cubic MnCu₃ in Pm3̄m, #221 was studied in revTPSS (remark: not the ground state), where its cell volume per atom equals 12.0 Å³/atom.